Calculated properties

DFT (r2SCAN) gives As$_3$O$_4$I (P2/c, No. 13) a magnetic moment of 0.00 μB per atom.

r2SCAN+rVV10 gives TlScS$_2$ (P3m1, No. 156) a magnetic moment of 0.00 μB per atom.

r2SCAN+rVV10 predicts that RhF$_3$ (rhodium trifluoride) (R$\bar{3}$c, No. 167) has a magnetic moment of 0.00 μB per atom.

r2SCAN+rVV10 predicts that B2 RhIn has a magnetic moment of 0.00 μB per atom.

DFT (r2SCAN) predicts that Rh$_2$PtCu (R3m, No. 160) (remark: the magnetic order is undecided) has a magnetic moment of 0.00 μB per atom.

r2SCAN+rVV10 gives TlGaSi$_3$As$_4$ (C2/m, No. 12) a magnetic moment of 0.00 μB per atom.

DFT (r2SCAN) predicts that eta-Hf$_3$N$_2$ (R$\bar{3}$m, No. 166) has a magnetic moment of 0.00 μB per atom.

DFT (r2SCAN) predicts that Ni4CdB4 (Immm) has a magnetic moment of 0.00 μB per atom.

r2SCAN+U predicts that Sr$_2$CuFeO$_5$ (Pmmm, No. 47) has a magnetic moment of 0.49 μB per atom.

r2SCAN+rVV10 gives KZnAs (P4/nmm, No. 129) a magnetic moment of 0.00 μB per atom.

DFT (r2SCAN) predicts that ScOCl (scandium oxychloride) (R$\bar{3}$m, No. 166) has a magnetic moment of 0.00 μB per atom.

HSE06+D3 gives KAs$_4$O$_6$F (C2/m, No. 12) a magnetic moment of 0.00 μB per atom.